Calculated properties

crystal & space group & method & remark & result \\
\hline
orthorhombic MgScO(BO₃) & Pmc2₁ & r2SCAN & signs depend on the cell's orientation & r33 (ionic) -1.48 pm/V; r51 (ionic) 0.36 pm/V; r42 (ionic) -0.67 pm/V; r13 (ionic) 0.19 pm/V; r23 (ionic) -0.03 pm/V \\
orthorhombic SmBS₃ & Pna2₁ & r2SCAN & signs depend on the cell's orientation & r42 (ionic) -2.16 pm/V; r23 (ionic) -1.28 pm/V; r33 (ionic) 0.58 pm/V; r51 (ionic) -0.54 pm/V; r13 (ionic) -0.44 pm/V \\
orthorhombic GaNbO₄ & Pnc2 & r2SCAN & signs depend on the cell's orientation & r33 (ionic) 4.60 pm/V; r42 (ionic) 3.03 pm/V; r51 (ionic) 2.74 pm/V; r23 (ionic) 1.91 pm/V; r13 (ionic) 1.80 pm/V \\
monoclinic InPSe₂S₂ & C2 & r2SCAN and r2SCAN+rVV10 & signs depend on the cell's orientation & r61 (ionic) -2.37 pm/V; r12 (ionic) -0.86 pm/V; r32 (ionic) 1.13 pm/V; r41 (ionic) 1.07 pm/V; r52 (ionic) 0.81 pm/V; r63 (ionic) 0.69 pm/V \\